Calculated properties

compound  space group  system  method  result
vanadium iron zinc silicide (V2Fe4ZnSi)  P4/mmm  (1 0 0) facet  r²SCAN  surface energy 2.31 J/m2
zirconium niobium silicide (ZrNbSi2)  P21/c  -  r²SCAN  formation energy -0.80 eV/atom
Ni2Sc2O5  P21/c  -  r²SCAN+U  density 5.21 g/cm³; energy above competing phases 50 meV/atom
chromium vanadium oxide (Cr2VO5)  P2/c  -  r²SCAN+U  volume 10.0 Å³/atom
Bi4O5S  Pbcn  -  r²SCAN  formation energy -1.14 eV/atom
scandium nitride (Sc3N)  P-3m1  -  r²SCAN  bulk modulus 88 GPa
indium gallium vanadium oxide (InGaV2O6)  C2/m  -  HSE06  largest atomic moment 1.51 μB; magnetisation 0.00 T
intermetallic HfTi7  P-6m2  -  r²SCAN  net magnetic moment 0.00 μB/atom
MgGe2Bi2  I41/amd  -  r²SCAN+rVV10  formation energy 0.12 eV/atom
NiAlO4H2  Pmc21  -  r²SCAN+U  density 4.16 g/cm³; energy above competing phases 45 meV/atom
yttrium vanadium iodide (YVI5)  C2/m  -  r²SCAN+U+rVV10  calculated band gap 2.34 eV
strontium hafnium cobalt phosphide (SrHf2CoP4)  P-6m2  -  r²SCAN  formation energy -0.98 eV/atom